Computed values

| Formula | Symmetry | Case | Method | Result |
|---|---|---|---|---|
| Tb3CuSnS7 | P63 | Tb vacancy | r2SCAN with HSE06 band edges | ZPL position for electron capture by a center of charge -2 1.33 eV; reorganisation energy λ for electron capture by a centre of charge -2 0.40 eV; average phonon energy for electron capture in charge state -2 24 meV; HR factor S, lower limit (e⁻ capture, charge state -2) 16.8; classical barrier for nonradiative electron capture in the -2 charge state 0.54 eV; PL band maximum ħω_max for radiative capture of a CBM electron in charge state -2 0.93 eV |
| β-Li3TaO4 | C2/c | N on O's site, site 8f at 0.17 0.38 0.86 | r2SCAN with HSE06 band edges | ZPL position for electron capture by a center of charge 0 4.11 eV; reorganisation energy λ for electron capture by a centre of charge 0 1.37 eV; average phonon energy for electron capture in charge state 0 67 meV; HR factor S, lower limit (e⁻ capture, charge state 0) 20.4; classical barrier for nonradiative electron capture in the 0 charge state 1.37 eV; PL band maximum ħω_max for radiative capture of a CBM electron in charge state 0 2.74 eV |